Simulation summary

compound; space group; case; method; remark; result
bixbyite yttrium oxide; -; As at an interstitial site (Asᵢ); HSE06; "a lower state may be missing; an unsure finite-size correction; the host's gap may be too narrow; this method missed its lab check"; "(+5/+3) thermodynamic transition level above the valence band edge 1.04 eV; (+5/+3) thermodynamic transition level below the conduction band edge 4.61 eV"
α-gallium nitride; -; vacancy–H defect pair (V_N–Hᵢ), spin magnetic moments of 1 and 0 μB in charge states +1 and 0, respectively; HISS; "one charge is never the lowest (negative U); this method missed its lab check"; "(+1/0) thermodynamic transition level above the valence band edge 2.53 eV; (+1/0) thermodynamic transition level below the conduction band edge 1.52 eV"
rutile TiO2; P42/mnm; interstitial Mn; HSE06; "a lower state may be missing; less sure for a partly filled d or f shell; the host's gap is unsure; this method missed its lab check"; "(+4/+3) thermodynamic transition level above the valence band edge 2.05 eV; (+4/+3) thermodynamic transition level below the conduction band edge 1.36 eV"
MgO; Fm-3m; Ag on Mg's site, in its lowest form at each charge; r2SCAN; not checked against measurements; "(0/-1) thermodynamic transition level above the valence band edge 2.07 eV; d(ET − EV)/dp, 0/-1 level 25 meV/GPa; ∂(E_CBM − ε(0/-1))/∂P 37 meV/GPa"
diamond-cubic germanium; -; substitutional Cu (Cu_Ge), spin magnetic moments of 1 and 0 μB in charge states -2 and -3, respectively; r2SCAN; "one charge would lose its carrier to a band; this method missed its lab check"; "(-2/-3) thermodynamic transition level above the valence band edge 0.49 eV; (-2/-3) thermodynamic transition level below the conduction band edge -0.04 eV"
ordered InAs₀.₂₅P₀.₇₅; P4̄3m; W at an interstitial site (Wᵢ), alloy with an ordered atomic arrangement; r2SCAN+rVV10 with HSE06 band edges; "a lower state may be missing; spin-orbit coupling matters here, and is left out; less sure for a partly filled d or f shell; a charge may not be stable"; "(+3/+2) thermodynamic transition level above the valence band edge 0.35 eV; (+3/+2) thermodynamic transition level below the conduction band edge 0.79 eV"
ferroelectric lithium tantalate; R3c; substitutional B on the Ta site (B_Ta); r2SCAN with HSE06 band edges; "the carriers may be the host's own; a charge may not be stable; the host's gap is unsure; the carriers probably lie mostly on the host's atoms"; "(+4/+3) thermodynamic transition level above the valence band edge 0.34 eV; (+4/+3) thermodynamic transition level below the conduction band edge 5.10 eV"
hafnium oxide (HfO₂); Pca2₁; substitutional Sr on the Hf site (Sr_Hf), energetically preferred configuration in each charge state; r2SCAN; not checked against measurements; "(0/-2) thermodynamic transition level above the valence band edge 0.36 eV; d(ET − EV)/dp, 0/-2 level 1 meV/GPa; ∂(E_CBM − ε(0/-2))/∂P 10 meV/GPa"